First-principles data

* SiO2 glass, one H2 molecule: PBE0-D3(BJ) on r²SCAN+rVV10 geometries (remark: not checked against measurements; a learned potential made the glass) solution energy at the lowest site (from the free gas, negative if bound, median over 5 cells) -0.15 eV
* hydrogenated amorphous silicon carbonitride (SiCN:H) with 21% H (modelled as Si46N32C26H28), one triplet O2 molecule: r²SCAN on r²SCAN+rVV10 geometries (remark: not checked against measurements; the glass is a bond-switching model; the search can miss sites where the gas takes an electron or reacts; for the intact gas, which may also react with the glass; in some cells the gas is partly an ion, which semilocal DFT favours, or some of the gas's spin passes to the glass, or another electronic state may be lower) solution energy at the lowest site (from the free gas, negative if bound, median over 5 cells) -0.05 eV
* hydrogenated a-SiC containing 42 atom % H (Si40C44H60 supercell), one NO molecule: PBE0-D3(BJ) on r²SCAN+rVV10 geometries (remark: not checked against measurements; the glass is a bond-switching model; the search can miss sites where the gas takes an electron or reacts) solution energy at the lowest site (from the free gas, negative if bound, median over 5 cells) -0.10 eV